DFT results

| formula | symmetry | system | method | result |
|---|---|---|---|---|
| Hf3Os3GeSb2 | P-62m | - | r2SCAN | ρ_calc 14.71 g/cm3; formation energy with respect to competing phases 191 meV per atom; crystal binding energy relative to isolated atoms 6.20 eV atom⁻¹; electronic density of states at the Fermi level N(EF) 0.41 per eV per atom |
| Sc2SnO5 | Cmcm | - | r2SCAN | ρ_calc 4.48 g/cm3; formation energy with respect to competing phases 38 meV per atom; crystal binding energy relative to isolated atoms 6.26 eV atom⁻¹ |
| orthorhombic ordered In0.75Al0.25N | Pmn2_1, No. 31 | - | r2SCAN | shear elastic modulus 71 GPa; Young's modulus of elasticity 185 GPa |
| FeSn2 | I4/mcm | (101) surface | r2SCAN | hydrogen adsorption energy calculated with the r²SCAN functional 0.09 eV; oxygen adsorption energy calculated with the r²SCAN functional 0.35 eV; difference in adsorption energies (H minus O) at the r²SCAN level -0.26 eV |